* Rb2XeF8 (Imm2): r²SCAN shifted to the HSE06 gap long-wavelength limit of the optical refractive index n∞ 1.68, clamped-ion dielectric permittivity ε(∞) 2.81, optical constant n at 589 nm 1.72, zero-frequency electronic birefringence Δn(0) 0.054, double refraction for 589 nm light 0.045, Abbe number Vd 21
* C34H26F2N10O4Pd (P-1): HSE06 calculated smallest direct gap 2.12 eV, calculated Eg (with SOC) 2.12 eV
* C22H20CoN6O10 (P-1): r²SCAN+rVV10 mean combined spin moment of each Co atom and the polarization it induces 3 Bohr magnetons
* Ba-Mg-Sn compound Ba3Mg4Sn4 (Immm): r²SCAN lightness (L*) 80, CIE 1976 a* coordinate -2, CIE 1976 b* coordinate -3, chroma (C*ab) 4